Computed values

| formula | symmetry | system | functional | remark | result |
|---|---|---|---|---|---|
| Co$_{2}$Ga$_{2}$Se$_{5}$ | P$\bar{3}$m1 | at p = 3 GPa | optB88-vdW | - | electron spin polarization in an energy window around E$_{F}$ 58.55 %; maximum site-projected spin moment 0.985 Bohr magnetons |
| Mn6NiBi2 | P-62m | - | HISS | doubtful | electron spin polarization in an energy window around E$_{F}$ 22.95 % |
| HfZr$_{2}$Mn$_{3}$ | P$\bar{3}$m1 | magnetic ordering: ferromagnetic | SCAN | - | electron spin polarization in an energy window around E$_{F}$ -53.61 %; maximum site-projected spin moment 3.560 Bohr magnetons |
| infinite-layer CaCoO$_{2}$ | P4/mmm | at p = 4 GPa | GGA-PBEsol | - | electron spin polarization in an energy window around E$_{F}$ -73.57 %; maximum site-projected spin moment 1.512 Bohr magnetons |
| Mn$_{2}$CoS$_{2}$O$_{4}$ | Cm | - | rev-vdW-DF2 | doubtful | electron spin polarization in an energy window around E$_{F}$ 70.02 % |
| Mn$_{4}$AgC$_{2}$As | P$\bar{6}$m2 | - | HSE | - | electron spin polarization in an energy window around E$_{F}$ 24.51 %; maximum site-projected spin moment 3.734 Bohr magnetons |
| BaMoF$_{6}$ | R$\bar{3}$ | - | LDA | - | electron spin polarization in an energy window around E$_{F}$ 100 %; maximum site-projected spin moment 1.613 Bohr magnetons |
| L12 USn$_{3}$ | - | - | HSE | not the ground state; doubtful | electron spin polarization in an energy window around E$_{F}$ 20.77 %; Hill shear modulus 27.46 GPa; E$_{VRH}$ 71.59 GPa; elastic stiffness c11 83.22 GPa; elastic stiffness c12 49.47 GPa; elastic stiffness c44 38.06 GPa |
| CdCr$_{2}$VO$_{6}$ | R3 | ordered R3 structure with 75% unlike-atom pairs | r²SCAN | - | electron spin polarization in an energy window around E$_{F}$ 100 %; maximum site-projected spin moment 2.564 Bohr magnetons |
| Co$_{7}$In | Fm$\bar{3}$m | - | N12-SX | - | electron spin polarization in an energy window around E$_{F}$ 37.44 %; maximum site-projected spin moment 1.597 Bohr magnetons |
| FeIr$_{8}$ | I4/mmm | +1% (001) biaxial strain | r²SCAN | - | electron spin polarization in an energy window around E$_{F}$ 15.18 %; maximum site-projected spin moment 3.128 Bohr magnetons; mean in-plane normal stress in the tension-positive convention 5.581 GPa |
| MnTiVO4 | Cm | -0.8% biaxial strain in the (010) plane | GGA-PBEsol | - | electron spin polarization in an energy window around E$_{F}$ -59.65 %; maximum site-projected spin moment 4.130 Bohr magnetons; energy difference ΔE with respect to the unstrained lattice 1.485 meV per atom; mean in-plane normal stress in the tension-positive convention -2.551 GPa |
| CoNi$_{5}$Cu$_{4}$ | P4/mmm | ε_[100] = -0.8%, uniaxial | r²SCAN | doubtful | electron spin polarization in an energy window around E$_{F}$ -49.29 % |
| Rb$_{2}$CsRuF$_{6}$ | Fm$\bar{3}$m | - | MN15-L | - | electron spin polarization in an energy window around E$_{F}$ -100 %; maximum site-projected spin moment 0.877 Bohr magnetons |
| Fe$_{3}$Pt$_{2}$Co$_{5}$ | P4/mmm | - | r²SCAN | - | electron spin polarization in an energy window around E$_{F}$ -54.16 %; maximum site-projected spin moment 2.908 Bohr magnetons |
| Ir$_{4}$Fe | R$\bar{3}$m | - | GGA-PBEsol | - | electron spin polarization in an energy window around E$_{F}$ -4.33 % |
| Sr$_{2}$HfMoO$_{6}$ | Fm$\bar{3}$m | in the Ba$_{2}$HfMoO$_{6}$ lattice | r2SCAN+rVV10 | - | electron spin polarization in an energy window around E$_{F}$ 100 %; maximum site-projected spin moment 1.661 Bohr magnetons |
| Ru$_{3}$CoAgAl$_{4}$ | Fmm2 | +1.2% (001) biaxial strain | HSE | - | electron spin polarization in an energy window around E$_{F}$ -12.89 %; maximum site-projected spin moment 2.355 Bohr magnetons |
| MnFe$_{7}$ | Fm$\bar{3}$m | - | r2SCAN+rVV10 | - | electron spin polarization in an energy window around E$_{F}$ -63.73 %; maximum site-projected spin moment 3.542 Bohr magnetons |
| C15 PuAl$_{2}$ | - | - | rMS-RPBEl | not the ground state | electron spin polarization in an energy window around E$_{F}$ 81.05 %; maximum site-projected spin moment 5.298 Bohr magnetons |
| Zr$_{2}$CoAs$_{2}$ | P6$_{3}$/mmc | - | LDA | doubtful | electron spin polarization in an energy window around E$_{F}$ -20.48 % |
| GaCoF6 | R-3 | - | BEEF-vdW | - | electron spin polarization in an energy window around E$_{F}$ -100 %; maximum site-projected spin moment 3.125 Bohr magnetons |
| SrNi$_{3}$O$_{4}$ | P4/mmm | - | GGA-PBEsol | doubtful | electron spin polarization in an energy window around E$_{F}$ -45.37 % |
| Co5Al4Ge | P4/mmm | - | GGA-PBEsol | doubtful | electron spin polarization in an energy window around E$_{F}$ 30.74 % |
| V$_{4}$O$_{9}$ | Pnma | - | TM | - | electron spin polarization in an energy window around E$_{F}$ 78.01 %; maximum site-projected spin moment 1.133 Bohr magnetons |
| Ca$_{2}$Cu$_{2}$CoO$_{2}$S$_{2}$ | I4/mmm | in the Sr$_{2}$Cu$_{2}$CoO$_{2}$S$_{2}$ lattice | r²SCAN | - | electron spin polarization in an energy window around E$_{F}$ -75.03 %; maximum site-projected spin moment 2.060 Bohr magnetons |
| Nb2Fe7 | Fmmm | - | GGA-PBEsol | - | electron spin polarization in an energy window around E$_{F}$ -0.40 %; maximum site-projected spin moment 1.953 Bohr magnetons |
| CaAu$_{3}$Ni$_{2}$ | P6/mmm | in the BaAu$_{3}$Ni$_{2}$ lattice | r2SCAN+rVV10 | - | electron spin polarization in an energy window around E$_{F}$ -42.58 %; maximum site-projected spin moment 0.320 Bohr magnetons |
| Pb$_{3}$Ni$_{2}$O$_{5}$ | Cmmm | - | BEEF-vdW | doubtful | electron spin polarization in an energy window around E$_{F}$ -27.69 % |
| Nb2MoNi | Fm-3m | on the lattice of Nb2MoRu | r²SCAN | - | electron spin polarization in an energy window around E$_{F}$ -11.12 %; maximum site-projected spin moment 0.580 Bohr magnetons |
| Eu$_{2}$MgZnAl$_{6}$ | C222 | +3% (100) biaxial strain | GGA-PBEsol | - | electron spin polarization in an energy window around E$_{F}$ 68.84 %; maximum site-projected spin moment 6.812 Bohr magnetons; energy difference ΔE with respect to the unstrained lattice 15.24 meV per atom; mean in-plane normal stress in the tension-positive convention 3.769 GPa |
| Ti3Co2Cu2 | I4/mmm | at 3 GPa | r²SCAN | - | electron spin polarization in an energy window around E$_{F}$ -26.06 %; maximum site-projected spin moment 1.329 Bohr magnetons |